We ran PBEsol on ordered Hf0.75Zr0.25O2 (space group Amm2) (+3% uniaxial strain along [001], other dimensions held) (remark: without LO-TO splitting) and found that its top optical phonon is 687 cm-1. We ran SevenNet-0+D3(BJ) (machine-learned potential) on Al1 Cu2 Ga1 O4 (space group C2/m) (remark: without LO-TO splitting) and found that its top optical phonon is 700 cm-1. In experiments on unstrained SbI3 (R-3), the highest zone-centre phonon is 177 cm⁻¹ (powder, Au mode, dispersed in Nujol, infrared absorption). When trigonal SbI3 (+3% biaxial strain in the (0001) plane) is calculated with PBE+D3(BJ) (remark: without LO-TO splitting), the top optical phonon is 158 cm-1. When H2 Hf1 O6 W1 (space group R-3) is calculated with PET-MAD-S 1.6 (machine-learned potential) (remark: without LO-TO splitting), the top optical phonon is 1334 cm-1.